rhombohedral Ce1 I1 Nd1 Os1 (R3m) was studied in r²SCAN+rVV10, where its total magnetic moment without the Nd 4f contribution equals 0.24 μB per formula unit, its magnetization excluding the Nd 4f moments equals 0.024 T and its percent spin polarization at the Fermi level excluding Nd 4f moments equals 26.
Within r²SCAN+rVV10, trigonal Ce1 Cs2 Nd1 S4 (P-3m1) is found to have a total magnetic moment without the Nd 4f contribution of 1 μB per formula unit and a magnetization excluding the Nd 4f moments of 0.047 T.
tetragonal Cu2 Gd1 Nd1 O2 S2 (P4mm) was studied in r2SCAN, where its total magnetic moment without the Nd 4f contribution equals 0.00 μB per formula unit.